Compound & Case & Theory & Remark & Smallest unit-cell parameter [Å] & Intermediate lattice parameter [Å] & Lattice constant along the longest crystallographic axis [Å] & V/Z [Å³] & Maximum deviation of the atoms from their ideal crystallographic positions [Å] \\
\hline
brookite TiO2 with 2 In for Ti and 1 O vacancy in 8 formula units & lowest arrangement found, stress-free, space group P-1 & r2SCAN+rVV10 & not checked against measurements; the brookite cell's phonons weren't tested & 5.437 & 5.725 & 9.599 & 37.14 & 1.22 \\